DFT results

PET-OMAD-S (machine-learned potential) predicts that orthorhombic Ag3Sn (remark: without LO-TO splitting) has an ω_max(Γ) of 156 cm⁻¹.

r2SCAN meta-GGA predicts that Sc3Te2S2 (No. 12) has a Debye characteristic temperature from elastic data of 329.7 K.

PBEsol+DMFT gives CoPd2In2 (No. 156) a calculated bandgap of 0.00 eV.

DFT-LDA gives Cu2InAuSn2 (No. 115) a mean density of states in a window of roughly ±0.4 eV centred on E_F of 0.330 states/eV per atom.

N12 predicts that ScZrIn (No. 107) has a mean density of states in a window of roughly ±0.2 eV centred on E_F of 0.706 states/eV per atom and a Fermi-surface average of v_F of 3.467 10⁵ m/s.

DFT (PBEsol) predicts that Mg4GaSn (No. 123) has a heat of formation of -0.14 eV per atom.

HSE06 hybrid DFT predicts that Ca3Ag2Al (No. 65) has a heat of formation of -0.23 eV per atom.

r2SCAN+rVV10 predicts that TiNiCo4 (No. 216) (remark: doubtful) has a mean density of states in a window of roughly ±0.2 eV centred on E_F of 1.112 states/eV per atom, a spin polarization ratio near the Fermi energy of -63.42 % and a largest local spin magnetic moment μ_spin of 1.787 μ_B.